With binary-encounter-Bethe (BEB) theory on Hartree-Fock orbitals with an ωB97M-V threshold, we obtain for gaseous GaMeI (name: iodo(methyl)gallium) (remark: not checked against measurements) a rate coefficient for ionization by electron impact (Maxwell–Boltzmann distribution, k_BT_e = 2 eV) of 7.6e-16 m³/s, a rate coefficient for ionization by electron impact (Maxwell–Boltzmann distribution, k_BT_e = 3 eV) of 4.8e-15 m³/s, a rate coefficient for ionization by electron impact (Maxwell–Boltzmann distribution, k_BT_e = 5 eV) of 2.4e-14 m³/s and a rate coefficient for ionization by electron impact (Maxwell–Boltzmann distribution, k_BT_e = 10 eV) of 1e-13 m³/s.